According to DFT-r2SCAN, a (410)-oriented surface of cubic BiBO<sub>3</sub> [P2<sub>1</sub>3] has a specific surface energy of 0.47 J m⁻².
According to DFT-r2SCAN, the (11-20) surface of Mg2CdAs2 [P63mc] has a specific surface energy of 0.52 J m⁻².
At the DFT-r2SCAN level, the (001) surface of Mg6TiO8 [C2/m] shows a specific surface energy of 1.83 J m⁻².
At the DFT-r2SCAN level, the (111) surface of RbReO4 [Pbcn] shows a specific surface energy of 0.15 J m⁻².
At the DFT-r2SCAN level, a (10-11)-oriented surface of rhombohedral Ga<sub>2</sub>(CN<sub>2</sub>)<sub>3</sub> [R-3c] shows a specific surface energy of 0.46 J m⁻².
According to DFT-r2SCAN, a (221)-oriented surface of cubic W<sub>2</sub>Be<sub>3</sub>Si [P4<sub>3</sub>32] has a specific surface energy of 2.65 J m⁻².
According to DFT-r2SCAN, a (0001)-oriented surface of hexagonal ZnWN<sub>2</sub> [P6<sub>3</sub>/mmc] (remark: may be polar) has a specific surface energy of 1.86 J m⁻².
At the DFT-r2SCAN level, a (210)-oriented surface of tetragonal Nb<sub>3</sub>MoBS<sub>4</sub> [I4/mcm] shows a specific surface energy of 0.01 J m⁻².
At the r2SCAN+rVV10 level, the (001) surface of TlBi11O6F24 [P1] shows a specific surface energy of 0.56 J m⁻².
At the DFT-r2SCAN level, a (010) slab of C5CrTa5W [Cm, #8] shows a specific surface energy of 2.12 J m⁻².
At the DFT-r2SCAN level, the (0001) surface of ZrGe2 [P6222] shows a specific surface energy of 1.54 J m⁻².
At the DFT-r2SCAN level, a (10-14)-oriented surface of rhombohedral Y<sub>4</sub>AgSi<sub>3</sub>As<sub>2</sub> [R-3m] shows a specific surface energy of 1.17 J m⁻².
At the DFT-r2SCAN level, a (10-12)-oriented surface of trigonal Hf<sub>3</sub>TaWSi<sub>3</sub>N [P-31m] shows a specific surface energy of 2.46 J m⁻².
According to DFT-r2SCAN, a (110)-oriented surface of cubic In<sub>3</sub>(PO<sub>4</sub>)<sub>2</sub> [I-43d] has a specific surface energy of 0.83 J m⁻².
At the DFT-r2SCAN level, the (12-3) surface of MgBe2Zn2Po5 [C2] shows a specific surface energy of 0.27 J m⁻².
At the r2SCAN+rVV10 level, a (010) slab of AsBr3Rb4 [P2_1, #4] shows a specific surface energy of 0.19 J m⁻².
At the DFT-r2SCAN level, a (140)-oriented surface of orthorhombic Ta<sub>2</sub>NbCo<sub>3</sub>Si<sub>3</sub> [Amm2] shows a specific surface energy of 2.52 J m⁻².
At the DFT-r2SCAN level, a (010)-oriented surface of monoclinic MgZnSnGeN<sub>4</sub> [Pc] (same facet, different termination) shows a specific surface energy of 1.77 J m⁻².
According to DFT-r2SCAN, a (0001)-oriented surface of trigonal CoIr<sub>2</sub> [P-3m1] has a specific surface energy of 1.91 J m⁻².
At the DFT-r2SCAN level, the (107) surface of Ni2Pt7 [I4/mmm] shows a specific surface energy of 1.84 J m⁻².
According to r2SCAN+U, a (100)-oriented surface of monoclinic CuGa<sub>3</sub>O<sub>6</sub> [Cm] (remark: may be polar) has a specific surface energy of 0.75 J m⁻².
At the DFT-r2SCAN level, the (110) surface of Li8Ga [I4/mmm] shows a specific surface energy of 0.50 J m⁻².
According to DFT-r2SCAN, a (110)-oriented surface of cubic La<sub>5</sub>Nd<sub>3</sub>O<sub>12</sub> [I2<sub>1</sub>3] has a specific surface energy of 0.99 J m⁻².
At the DFT-r2SCAN level, a (311)-oriented surface of cubic Nd<sub>2</sub>CdTe<sub>4</sub> [Fd-3m] shows a specific surface energy of 0.45 J m⁻².